| crystal | method | remark | ΔrH(298 K) [eV] |
|---|---|---|---|
| reaction Mo(C6H6)(CO)3(g) + 3 N2O(g) → Mo(s) + C6H6(g) + 3 CO2(g) + 3 N2(g) | ωB97M-V with measured sublimation enthalpies | this method missed its lab check | -11.21 |
| reaction Rh(C2H4)2Cp(g) + 5/2 CH3CH(CH3)OH(g) → Rh(s) + 5/2 CH3C(CH3)O(g) + 9/2 C2H4(g) | ωB97M-V with measured sublimation enthalpies | this method missed its lab check | 1.20 |